Relaxed structures from a DFT study of atomic H adsorbed on Al-terminated RuAl(100) precovered with 7.4 CH3 per nm²

They can include metastable forms and reference structures, such as a clean host or a free molecule. Learned potentials proposed many of the starting structures, and made any amorphous part.

A slab (Al48C8H25Ru36), relaxed in rev-vdW-DF2 with the first 48 atoms held:
117
Lattice="10.7907 0 0 -4.1503 9.9606 0 0 0 25" pbc="T T F"
Al 0 0 6
Al 4.15 0.83 6
Al 8.3 1.66 6
Al 1.66 2.49 6
Al 5.81 3.32 6
Al -0.83 4.15 6
Al 3.32 4.98 6
Al 7.471 5.81 6
Al 0.83 6.64 6
Al 4.98 7.471 6
Al -1.66 8.3 6
Al 2.49 9.131 6
Ru 2.075 0.415 7.496
Ru 6.225 1.245 7.496
Ru -0.415 2.075 7.496
Ru 3.735 2.905 7.496
Ru 7.886 3.735 7.496
Ru 1.245 4.565 7.496
Ru 5.395 5.395 7.496
Ru -1.245 6.225 7.496
Ru 2.905 7.056 7.496
Ru 7.055 7.886 7.496
Ru 0.415 8.716 7.496
Ru 4.565 9.546 7.496
Al 0 0 8.993
Al 4.15 0.83 8.993
Al 8.3 1.66 8.993
Al 1.66 2.49 8.993
Al 5.81 3.32 8.993
Al -0.83 4.15 8.993
Al 3.32 4.98 8.993
Al 7.471 5.81 8.993
Al 0.83 6.64 8.993
Al 4.98 7.471 8.993
Al -1.66 8.3 8.993
Al 2.49 9.131 8.993
Ru 2.075 0.415 10.489
Ru 6.225 1.245 10.489
Ru -0.415 2.075 10.489
Ru 3.735 2.905 10.489
Ru 7.886 3.735 10.489
Ru 1.245 4.565 10.489
Ru 5.395 5.395 10.489
Ru -1.245 6.225 10.489
Ru 2.905 7.056 10.489
Ru 7.055 7.886 10.489
Ru 0.415 8.716 10.489
Ru 4.565 9.546 10.489
Al 4.142 0.847 11.979
Al 8.278 1.656 11.991
Al 1.641 2.462 11.969
Al 5.834 3.317 11.973
Al -0.811 4.149 11.979
Al 3.326 4.989 11.971
Al 7.456 5.811 11.995
Al 0.818 6.661 11.973
Al 5.003 7.504 12.007
Al -1.655 8.279 11.991
Al 2.496 9.117 11.995
Al 6.635 9.953 12.018
Ru 2.094 0.35 13.52
Ru 6.211 1.185 13.52
Ru -0.482 2.067 13.52
Ru 3.73 2.928 13.466
Ru 7.959 3.745 13.516
Ru 1.268 4.569 13.466
Ru 5.376 5.425 13.492
Ru -1.295 6.189 13.52
Ru 2.94 7.05 13.492
Ru 7.094 7.885 13.548
Ru 0.396 8.787 13.516
Ru 4.549 9.581 13.548
Al 1.639 2.458 14.703
Al 5.839 3.323 14.697
Al 0.822 6.668 14.697
Al 5.01 7.515 15.003
Al 0.007 0.011 15.083
Al 4.129 0.915 15.08
Al 8.229 1.669 15.1
Al -0.743 4.163 15.08
Al 3.326 4.99 15.065
Al 7.412 5.767 15.088
Al -1.625 8.238 15.1
Al 2.473 9.06 15.088
H 5.017 7.527 16.6
C 4.017 1.358 17.029
C -0.287 4.231 17.028
C 2.284 8.736 17.05
C 0.144 0.219 17.062
C 7.965 1.757 17.074
C 3.298 4.946 17.053
C 7.186 5.471 17.05
C -1.447 8.027 17.075
H 0.356 5.101 17.247
H 2.973 1.551 17.332
H 6.908 1.961 17.316
H 4.574 2.285 17.251
H 0.294 3.341 17.33
H 6.861 4.435 17.255
H -0.852 7.13 17.317
H 1.444 8.049 17.254
H 1.193 0.19 17.391
H -0.285 1.175 17.39
H 2.732 4.085 17.442
H 8.567 2.546 17.544
H 4.317 4.889 17.467
H 2.841 5.859 17.468
H 6.417 6.147 17.452
H 3.199 8.274 17.45
H -0.952 8.886 17.547
H 8.225 0.805 17.558
H 8.11 5.634 17.62
H -2.427 7.9 17.555
H 6.248 9.375 17.59
H 2.091 9.653 17.621
H 4.405 0.579 17.699
H -1.153 4.291 17.701
